Computed values

- HfTiVN3 (P3m1): PBE (remark: doubtful) theoretical density 8.740 g/cm3, mean distance to the closest neighbouring atom 2.144 angstrom, a 3.080 angstrom, unit-cell parameter c 7.384 angstrom, ⟨d⟩ from the V site to its 6 NNs 2.126 angstrom
- SiPb (I4̄m2): PBE theoretical density 7.908 g/cm3, mean distance to the closest neighbouring atom 2.896 angstrom, a 5.567 angstrom, unit-cell parameter c 3.188 angstrom, ⟨d⟩ from the Pb site to its 6 NNs 2.993 angstrom
- Ba₂LaLi₃O₇ (barium lanthanum lithium oxide) (Pmmm): PBEsol theoretical density 5.151 g/cm3, mean distance to the closest neighbouring atom 2.112 angstrom, a 3.870 angstrom, lattice parameter b 3.901 angstrom, unit-cell parameter c 11.67 angstrom, avg. 1NN shell distance (Li site) 1.968 angstrom
- SnHfO₃ (tin hafnium oxide) (I4/m): PBEsol theoretical density 7.148 g/cm3, mean distance to the closest neighbouring atom 1.989 angstrom, a 12.82 angstrom, unit-cell parameter c 3.901 angstrom, avg. 1NN shell distance (Sn site) 2.103 angstrom
- WSe₂ (tungsten selenide) (Pnma): rVV10 theoretical density 8.585 g/cm3, mean distance to the closest neighbouring atom 2.586 angstrom, a 6.001 angstrom, lattice parameter b 3.353 angstrom, unit-cell parameter c 13.14 angstrom, ⟨d⟩ from the Se site to its 3 NNs 2.613 angstrom; vs experiment: WSe2 (P63/mmc): density = 9.2 g/cm³
- AuSbAsBr (R3m): PBEsol theoretical density 8.031 g/cm3, mean distance to the closest neighbouring atom 2.765 angstrom, a 3.833 angstrom, unit-cell parameter c 23.09 angstrom, ⟨d⟩ from the Br site to its 13 NNs 3.546 angstrom
- BaCaHf₂O₆ (barium calcium hafnium oxide) (P4/mmm): LDA theoretical density 7.697 g/cm3, mean distance to the closest neighbouring atom 2.196 angstrom, a 4.082 angstrom, unit-cell parameter c 8.160 angstrom, ⟨d⟩ from the Hf site to its 6 NNs 2.041 angstrom
- PbSi₃C₂Ge₂ (P3m1): PBEsol theoretical density 5.955 g/cm3, mean distance to the closest neighbouring atom 2.180 angstrom, a 3.169 angstrom, unit-cell parameter c 14.77 angstrom, ⟨d⟩ from the Pb site to its 10 NNs 3.171 angstrom
- Cu₂In₂O₅ (copper indium oxide) (P6₃/mmc): PBE theoretical density 6.154 g/cm3, mean distance to the closest neighbouring atom 2.031 angstrom, a 3.499 angstrom, unit-cell parameter c 22.23 angstrom, ⟨d⟩ from the Cu site to its 4 NNs 2.036 angstrom
- FeTe₂ (iron telluride) (P3̄m1): rev-vdW-DF2 theoretical density 7.548 g/cm3, mean distance to the closest neighbouring atom 2.570 angstrom, a 3.710 angstrom, unit-cell parameter c 5.741 angstrom, minimum Fe–neighbor distance d_min 2.570 angstrom; vs experiment: FeTe2 (frohbergite, Pnnm): density = 8.094 g/cm³ (X-ray)
- NiAs-type CuSn: PBEsol theoretical density 8.272 g/cm3, mean distance to the closest neighbouring atom 2.586 angstrom, a 4.122 angstrom, unit-cell parameter c 4.972 angstrom, ⟨d⟩ from the Cu site to its 8 NNs 2.635 angstrom; vs experiment: a = 4.198, c = 5.096 Å (NiAs type, 298 K)
- Pb3Si3P8 (P-6): PBEsol theoretical density 4.433 g/cm3, mean distance to the closest neighbouring atom 2.369 angstrom, a 10.54 angstrom, unit-cell parameter c 3.715 angstrom, ⟨d⟩ from the Pb site to its 4 NNs 2.686 angstrom
- TiC (titanium carbide) (P6₃mc): PBE theoretical density 4.447 g/cm3, mean distance to the closest neighbouring atom 2.038 angstrom, a 3.157 angstrom, unit-cell parameter c 15.54 angstrom, ⟨d⟩ from the Ti site to its 4 NNs 2.109 angstrom; vs experiment: TiC (cubic, Fm-3m): density = 4.9 g/cm³
- V₂SiGe (Pmmm): PBE theoretical density 6.078 g/cm3, mean distance to the closest neighbouring atom 2.515 angstrom, a 3.319 angstrom, lattice parameter b 3.779 angstrom, unit-cell parameter c 4.413 angstrom, ⟨d⟩ from the V site to its 12 NNs 2.727 angstrom
- Al₃NAs₂ (I4̄m2): PBEsol theoretical density 3.827 g/cm3, mean distance to the closest neighbouring atom 2.213 angstrom, a 3.741 angstrom, unit-cell parameter c 15.18 angstrom, ⟨d⟩ from the N site to its 4 NNs 2.032 angstrom
- KCrO2 (C2/m): PBE theoretical density 4.172 g/cm3, mean distance to the closest neighbouring atom 2.198 angstrom, a 5.298 angstrom, lattice parameter b 3.092 angstrom, unit-cell parameter c 6.246 angstrom, angle β between the conventional lattice vectors a and c 106.7 degrees